{"formula": "In1 P1", "sg": "F-43m", "case": "Ni substituting for In at the P core of a 90° Shockley partial, Burgers vector 1/6⟨112⟩, line along ⟨110⟩, glide plane (111), core structure: glide set, with the double-period reconstruction, one defect per 16.7 Å of line", "xc": "r²SCAN", "remark": "this method missed its lab check in Si; includes the potential of a charged line, which depends on the cell", "dislocation binding energy of the defect with charge -1, positive if attractive [eV]": 0.73}
{"formula": "amorphous InGaZnO_x (In/Ga/Zn molar ratio 1/2/1)", "case": "O atom (bonded to 1 In and 2 Ga; 3.89 Å from the defect) at interstitial H (charge +1; as a hydroxyl; nearest metals Zn at 2.2 Å, Zn at 2.6 Å, Ga at 2.7 Å, Ga at 2.8 Å and In at 2.9 Å)", "xc": "r²SCAN", "remark": "such values missed their lab check; a learned potential made the glass", "¹⁷O quadrupole coupling constant (C_Q) [MHz]": 6.03, "asymmetry ηQ of the quadrupole coupling tensor": 0.70}
{"formula": "wurtzite ZnO", "sg": "P63mc", "case": "Ag on Zn's site next to Ga on Zn's site, in its lowest form at each charge", "xc": "HSE06", "remark": "not checked against measurements", "thermodynamic transition level ε(+1/0) relative to the valence band maximum at a hydrostatic volumetric strain of -1.5% [eV]": 0.792, "thermodynamic transition level ε(+1/0) relative to the valence band maximum at a hydrostatic volumetric strain of +1.5% [eV]": 0.790, "ε(+1/0) − E_VBM at +2% biaxial (001) strain [eV]": 0.914, "(+1/0) charge transition level above the VBM at -1% strain under uniaxial stress along [100], most favorable defect orientation [eV]": 0.768, "(+1/0) charge transition level above the VBM at +1% strain under uniaxial stress along [100], most favorable defect orientation [eV]": 0.810}
{"formula": "isolated Co adatom at the A-type step (square microfacet) of Mg(0001)", "xc": "transition-state theory on r2SCAN+rVV10", "remark": "this method missed its lab check on barriers; the adatom is metastable, as it's lower once it enters or rearranges the surface", "hop frequency per pathway for crossing the descending step at 25 °C [s⁻¹]": 20000, "hop frequency per pathway for crossing the descending step at 100 °C [s⁻¹]": 880000, "hop frequency per pathway for crossing the descending step at 250 °C [s⁻¹]": 6.7e+07, "hop frequency per pathway for crossing the descending step at 400 °C [s⁻¹]": 7.3e+08}
{"formula": "Cd1 Te1", "case": "P–As complex (P_Te–As_Te), charge +2, atom: As with 1 P at 2.34 Å, 2 Cd at 2.65 to 2.85 Å and 1 Te at 2.71 Å, part of the defect", "xc": "PBEsol ΔSCF on r2SCAN geometries", "remark": "such values missed their lab check; less sure, as charge may have moved towards the hole", "As 3d core-level shift with respect to As_Te in the -1 charge state [eV]": 1.99}
{"formula": "(110) surface of ZnF2 with one extra ZnF2 unit", "case": "ligand transfer F* + Sn(acac)2 → acac* + SnF(acac), which hands acac to the added Zn atom (originally bonded to 5 F), 1.65 nm² cell", "xc": "rev-vdW-DF2//r2SCAN+rVV10", "remark": "r2SCAN+rVV10 missed its lab check on barriers; a higher saddle may lie on the way; a lower path may exist; the saddle covers only a later part of the step", "activation energy from the initial state [eV]": 0.80, "ETS − E_separated reactants [eV]": -1.08}
{"formula": "Ta2N", "sg": "P-31m", "case": "dissolved Be, rich limits set by the pure elements or spontaneous vacancies, ignoring other compounds", "xc": "optB86b-vdW on r2SCAN geometries", "remark": "not checked against measurements", "equilibrium Ea for interstitial diffusion from the ground-state site, Ta-rich [eV]": 3.50, "equilibrium Ea for interstitial diffusion from the ground-state site, N-rich [eV]": 3.70}
{"formula": "elementary step AlCl3F* → AlCl2F* + Cl* at the Al/Ru-terminated (110) surface of RuAl", "xc": "harmonic transition-state theory on optB88-vdW//rev-vdW-DF2", "remark": "the same calculation in rev-vdW-DF2 missed its lab check on barriers", "log10 k_fwd (s⁻¹) at 200 °C": 9.6, "log10 k_fwd (s⁻¹) at 300 °C": 10.1, "log10 k_fwd (s⁻¹) at 400 °C": 10.5, "log10 kb (s⁻¹ per site, unit coverages) at 300 °C": 7.3}
{"formula": "decomposition of adsorbed TaBr5 to adsorbed TaBr4 and adsorbed Br on aluminum-terminated Al3Ta(110) with 17.2 preadsorbed aluminum atoms per square nanometer", "case": "1.4 nm² cell", "xc": "r2SCAN+rVV10//rev-vdW-DF2", "remark": "the same calculation in rev-vdW-DF2 missed its lab check on clean surfaces' barriers; the saddle has no imaginary mode on a rigid slab; the top lies below the separated reactants or products", "Ea from the adsorbed reactant [eV]": -0.04, "transition-state energy relative to the gas-phase reactant [eV]": -1.23, "coverage-induced shift of the transition-state energy from its clean-surface value, both relative to the gas phase [eV]": 1.17}
{"formula": "rhombohedral Bi2Se3", "sg": "R-3m", "case": "Au interstitial (Au_i)", "xc": "DD-RSH-CAM + a hydrogenic model with r2SCAN's band mass", "remark": "a lower state may be missing; spin-orbit coupling matters here, and is left out; less sure for a partly filled d or f shell; this method missed its lab check", "donor level (+/0) above Ev [eV]": 0.75, "donor level (+/0) below Ec [eV]": 0.00}
{"formula": "gas-phase dissociation AsH(NEt2)2⁺ → AsH(NEt2)⁺ + NEt2", "xc": "ωB97M-V//ωB97X-D3(BJ)", "remark": "not checked against measurements", "dissociation energy (T = 0 K) [eV]": 1.68}
{"formula": "the gas-phase ion-pair formation e⁻ + WCl5(NMe3) → WCl5⁻ + NMe3⁺ + e⁻", "xc": "ωB97M-V//ωB97X-D3(BJ)", "remark": "not checked against measurements", "reaction threshold energy from thermochemistry at 0 K [eV]": 5.25}